Simulation summary

An O_i-Zr_Ga pair in beta-gallium sesquioxide in C2/m (S = 1/2 center of charge 0 and roughly C1 symmetry, on the Ga site coordinated by 6 O at 2.00 Å on average) was studied in HSE06 (remark: this charge is never the stable one), where its net spin on all the Ga atoms equals -0.02 electrons, its net spin on all the O atoms equals 1.03 electrons and its net spin on all the Zr atoms equals -0.01 electrons.
The reaction O-Si(NCO)3* + NH3 → O-Si(NCO)2(NH2)* + HNCO (co-reactant's ligand exchange; following O-H* + Si(NCO)4 → O-Si(NCO)3* + HNCO; the grafted Si is bonded to one O of the surface) on (101) surface of α-cristobalite SiO2 with 4.9 Q³ silanols per nm² (simulation box cross-sectional area: 1.63 nm2) was studied in rev-vdW-DF2//r2SCAN+rVV10 (remark: r2SCAN+rVV10 missed its lab check on barriers; other bonds change too; the reference surface relaxed to a lower form), where its activation barrier (from the adsorbed state) equals 1.02 eV, its transition-state energy (relative to the separated reactants) equals 0.29 eV, its reverse barrier (from the adsorbed products) equals 0.60 eV and its overall barrier (largest rise from any state to a later one, desorption included) equals 1.04 eV.
Within r2SCAN, a Ga atom (bonded to 4 O at 1.86 to 1.89 Å) in amorphous Ga-Zn-O with Ga:Zn = 1:1 (non-defective cell, melt-quench realization 5) (remark: such values missed their lab check; a learned potential made the glass; the sign means little, as η is near 1) is found to have a quadrupole coupling C_Q of ⁷¹Ga of 12.5 MHz and a field-gradient asymmetry η of 0.97.
Within HSE06, a Va_O-C_O pair in polar orthorhombic hafnium(IV) oxide in Pca2_1 (charge +1, spin 1/2, on the O site with 4 Hf at a mean 2.18 Å and the O site with 4 Hf at a mean 2.18 Å, about C1 symmetry, nucleus: Hf with 5 O at 2.04 to 2.20 Å and 1 C at 2.18 Å, 2.18 Å from the atom with the most spin) (remark: this charge is never the stable one; the electron may be partly the host's own; the isotropic part lacks core polarization) is found to have a principal ¹⁷⁷Hf hyperfine value (smallest in size) of -20.9 MHz, a principal ¹⁷⁷Hf hyperfine value (middle in size) of -23.5 MHz and a principal ¹⁷⁷Hf hyperfine value (largest in size) of -24.4 MHz.